Simulation summary

Within HSE, Bi2SbTe2 (No. 12) is found to have a computed least direct gap of 0.29 eV.